{"formula": "Mg6Sb3As", "sg": "Cm", "xc": "GGA-PBE", "average distance from Sb to its 7 nearest neighbors [angstrom]": 2.959, "average distance from As to its 7 nearest neighbors [angstrom]": 2.863}